Calculated properties

ordered In0.5Al0.5N(110) [I-42d], t_film = 8.2 Å by DFT-HSE06 => calculated smallest direct gap 2.225 eV [measured: In0.5Al0.5N (alloy, wurtzite, P63mc): optical gap 2.56 eV (film, sputtered on sapphire, degenerate n-type 10^20-10^21 cm-3, Burstein-Moss shifted)]
BaCd2Sb2 [P-3m1], (10-11) surface, 3.7 Å film by DFT-PBEsol => ionization potential 3.96 eV
hcp Fe(10-11) [P63/mmc], t_film = 9.3 Å by DFT-PBE (remark: doubtful) => calculated band gap 0.00 eV [measured: bulk Fe (phase not stated): band gap 0 eV (a metal, no gap)]
zinc-blende AlAs [F-43m], V_Al⁰ center, supercell of 54 atoms, under arsenic-rich conditions by DFT-PBE (remark: doubtful) => formation energy 2.86 eV
VBr3 [R-3] by optB88-vdW => largest spin moment on one atom 1.986 μB
NbMo(100) [Cmmm], t_film = 8.0 Å by AM05 => density of states within about 0.2 eV of the Fermi level 1.062 states/eV per atom
ordered In0.5Ga0.5As0.5Sb0.5(11-20) [R3m], t_film = 6.5 Å by DFT-PBE => electron affinity 4.54 eV
Cd2SeS [P4/mmm] by DFT-PBEsol => bulk modulus 79 GPa
Pd [Fm-3m], (311) surface, 10.5 Å film by MEAM (force field) => surface energy 1.73 J/m2 [measured: Pd (fcc, Fm-3m): mean surface energy 2.1 J/m²]
ordered Ta0.5Nb0.5 [Cmmm] by DFT-r2SCAN => formation energy 0.00 eV/atom
HfSiC2 [R3m] by PET-MAD-S 1.6 (machine-learned potential) (remark: without LO-TO splitting) => highest zone-center phonon 808 cm-1
CoAgCu2(11-20) [P-6m2], t_film = 7.8 Å by DFT-PBEsol => work function 4.42 eV
Au3Y3Se4S2 [R3] by DFT-r2SCAN => transverse speed of sound in a polycrystal 1.480 km/s, elastic Debye temperature 167.1 K
delafossite CuInO2(10-10) [R-3m], t_film = 5.7 Å by DFT-PBEsol => surface energy 1.34 J/m2
body-centered cubic W(111), t_film = 7.4 Å by MEAM (force field) => surface energy 4.02 J/m2 [measured: W (bcc, Im-3m): mean surface energy 2.8 J/m²]
zinc-blende AlP(110), t_film = 5.8 Å by PW91 => ionization potential 5.45 eV
ordered Cd0.5Zn0.5Te(110) [I-42d], t_film = 11.1 Å by DFT-PBE => electron affinity 3.78 eV
orthorhombic NiSi [Pnma] by r2SCAN+rVV10 => density of states within about 0.2 eV of the Fermi level 0.244 states/eV per atom
TiVP4O14 [P1], neutral vanadium-on-P antisite defect (site 2 of 4), 40-atom simulation cell by DFT-PBE => net spin moment of the cell 2 μB, largest spin moment on one atom 0.778 μB
PtNiCu2(010) [Cm], t_film = 4.0 Å by DFT-PBEsol => work function 4.82 eV
IrWO5 [Amm2] by SevenNet-l3i5 (machine-learned potential) => bulk modulus 192 GPa
CaCrF4 [I4/mcm] by HSEsol => calculated widest gap near the Fermi level 4.400 eV, calculated gap between filled and empty levels 4.400 eV, largest spin moment on one atom 3.721 μB
Cu4Al(10-11) [R-3m], t_film = 6.8 Å by DFT (LDA) (remark: doubtful: it includes the strain energy of another functional's geometry) => surface energy 1.56 J/m2
ordered W0.5Mo0.5Te2 [Pmma], isolated sheet, number of layers: 2 by HSE06@PBE => calculated smallest direct gap 1.423 eV